Calculated properties

Calculations on aqueous [Ta(C2H2O3)(OH)4]⁻ (distorted octahedral, singlet, ligand bound by 1 alcohol O and 1 carboxyl O; ligand, in any protonation state: glycolate) with ωB97M-V/SMD//B3LYP-D4 with no outer waters yield a Ta–O Wiberg bond order to the ligand's alcohol group of 0.81, a Ta–ligand Wiberg bond order (carboxyl O donor) of 0.42, a Ta–OH Wiberg bond index (min) of 0.76 and a largest Ta–hydroxide Wiberg bond order of 0.83.